Computed values

| Formula | Symmetry | System | Functional | Remark | Result |
|---|---|---|---|---|---|
| Li2Sr | Fd-3m | Na_{Sr}, 1/16 substitution | PBEsol | - | substitution energy 0.04 eV |
| NaCl-type YAs(001) slab | - | 11.5 Å thick | PBEsol | - | surface energy 0.78 J/m2 |
| orthorhombic SrHfO3 | Pnma | Ta_{Hf}, 1/8 substitution | r2SCAN | - | lattice constant a 5.775 Å; lattice constant b 8.163 Å; lattice constant c 5.760 Å; mean distance from the doped site to its 6 nearest neighbours 2.030 Å; change in volume per atom -0.547 % |
| CaCdGeP2 | P63mc | Au_{Cd}, 1/6 substitution | r2SCAN | doubtful: it includes the strain energy of another functional's geometry | substitution energy 0.63 eV |
| AgAl3 | R-3m | (010) surface, 8.7 Å film | vdW-DF-C09 | - | calculated band gap 0.00 eV |
| AlB3N4 | P-43m | - | GW (G₀W₀@PBE) | - | calculated band gap 5.11 eV |
| AuCuAl2O4 | P-6m2 | neutral V_{O} (next to 3 Al and 1 Cu), simulation box of 32 atoms | r2SCAN | - | mean outward shift of the defect site's first shell of neighbours -0.085 Å; largest shift of a host atom 0.338 Å |
| cubic CdF2(111) slab | - | 15.6 Å thick | WC | doubtful: it includes the strain energy of another functional's geometry | surface energy 0.53 J/m2 |
| bcc Nb | - | - | PBEsol | doubtful | density of states within about 0.4 eV of the Fermi level 1.398 states/eV per atom |
| Mo | Im-3m | - | SCAN | - | density of states within about 0.2 eV of the Fermi level 0.549 states/eV per atom; mean Fermi velocity 8.534 10⁵ m/s |
| PtGe2 | Pnnm | neutral Pt_{i}, platinum-rich, 24 atoms/cell | PBE | doubtful: it includes the strain energy of another functional's geometry | formation energy 2.03 eV |
| InAlSbAs | P3m1 | - | PBEsol | doubtful: it includes the strain energy of another functional's geometry | formation energy -0.16 eV/atom |
| Pb5S3SeTe | R3m | Bi substituting for Pb (site 1 of 5), 1 in 20 | PBEsol | - | lattice constant a 4.285 Å; lattice constant c 52.10 Å; mean distance from the doped site to its 6 nearest neighbours 2.866 Å; change in volume per atom -0.074 % |
| rutile VO2(100) slab | - | 11.3 Å thick | LDA | - | density of states within about 0.2 eV of the Fermi level 0.647 states/eV per atom |
| WNbO4 | Cmmm | - | PBEsol | - | volume 11.3 Å³/atom |
| rock-salt MgS(001) slab | Fm-3m | 10.4 Å thick | PBE | - | electron affinity 2.67 eV |
| LiAlH4 | I41/a | neutral Al-on-Li antisite, 60-atom cell, from the pure elements | PBE | doubtful: it includes the strain energy of another functional's geometry | formation energy 3.23 eV |
| stage-1 LiC6(10-10) slab | - | 14.9 Å thick | r2SCAN | - | work function 5.69 eV |
| NaLi3TiSe4 | P-43m | - | r2SCAN | - | formation energy -1.37 eV/atom |
| SnGeSi10 | Cm | - | TASK | - | calculated widest gap near the Fermi level 0.659 eV; calculated gap between filled and empty levels 0.659 eV |
| In2GaAs3 | Cm | neutral In vacancy (site 3 of 4), 36-atom cell | r2SCAN+rVV10 | - | calculated gap between filled and empty levels 0.000 eV |
| HfNbZrTiO8 | I-4 | - | MACE-MPA-0 (machine-learned potential) | - | volume 11.2 Å³/atom |
| SnPt2Se6 | P-3m1 | neutral V_{Sn}, 36-atom supercell, referenced to the pure elements | SevenNet-l3i5 (machine-learned potential) | doubtful: it includes the strain energy of another functional's geometry | formation energy 2.42 eV |
| InGaSe2 | P3m1 | sheet, 3 layers | r2SCAN+D3(BJ) | - | cleavage energy 0.26 J/m2 |